Simulation summary

PBE+rVV10L run on Mo in Im-3m, (110) surface, 13.4 Å film (remark: doubtful: it includes the strain energy of another functional's geometry) finished: E_surf = 3.24 J/m2 [observed: Mo (bcc, Im-3m): mean surface energy 2.2 J/m²]
PET-MAD-S 1.6 (machine-learned potential) run on tetragonal ordered Zr₀.₂Ti₀.₈N in I4/mmm finished: volume = 10.2 Å^3/atom
DFT (PBE) run on rhombohedral GaInO₃(0001) slab in R3̄, 4.8-Å-thick slab finished: CBM depth below vacuum = 4.04 eV
hybrid DFT (HSE06) run on rhombohedral BiSbSnTe₄ in R3m, nanosheet, 1-layer (remark: doubtful) finished: CBM depth below vacuum = 4.30 eV
RPBE run on tetragonal AuHf₂ in I4/mmm finished: near-Fermi-level density of states (DOS, window half-width ≈ 0.4 eV) = 0.498 states/eV per atom
DFT (PBE) run on trigonal BInP₂(112̄0) slab in P3m1, 5.4-Å-thick slab finished: near-Fermi-level density of states (DOS, window half-width ≈ 0.2 eV) = 0.305 states/eV per atom
DFT (r2SCAN) run on rhombohedral AlO₃Sc in R32, Zn-for-Al substitution, sublattice concentration 1/8 finished: net spin magnetization integrated over the cell = 0.999 Bohr magnetons, largest single-site spin moment (m_max) = 0.119 Bohr magnetons
DFT (PBE) run on In4GaP3Sb2 in R3m, (11-20) surface, 4.3 Å film finished: theoretical VBM–CBM gap = 1.63 eV
GFN1-xTB (tight binding) run on InGa3N4 in P-43m finished: polycrystalline shear wave velocity = 2.809 km s⁻¹, elastic Debye temperature θ_D = 388.9 K
DFT (LDA) run on CeLaTe6 in Amm2, sheet, 1 layer (remark: doubtful: it includes the strain energy of another functional's geometry) finished: ΔE_f = -1.00 eV per atom
DFT (PBEsol) run on monoclinic CoFeNi in C2/m finished: volume = 10.8 Å^3/atom
DFT (LDA) run on Au3In, (100) film, about 7 Å thick, with Li for the outermost Au finished: E_vac − E_F = 3.43 eV
DFT (PBEsol) run on tetragonal ordered SrZr₀.₅Ti₀.₅O₃ in I4/m finished: unit-cell parameter a = 5.605 angstrom, c-axis length = 8.071 angstrom
DFT (PBE) run on monoclinic AlNbO4 in C2/m, (100) surface, 11.7 Å film finished: theoretical VBM–CBM gap = 3.32 eV
rev-vdW-DF2 run on trigonal HfS₄V in P3̄m1, Cr-for-vanadium substitution, sublattice concentration 1/4 finished: near-Fermi-level density of states (DOS, window half-width ≈ 0.4 eV) = 0.402 states/eV per atom, electron spin polarization in an energy window around E_F = 68.86 %, net spin magnetization integrated over the cell = 5.08 Bohr magnetons, largest single-site spin moment (m_max) = 2.560 Bohr magnetons
DFT (PBE) run on rhombohedral As₃Sn₄(101̄1) slab in R3̄m, 10.6-Å-thick slab finished: near-Fermi-level density of states (DOS, window half-width ≈ 0.2 eV) = 0.385 states/eV per atom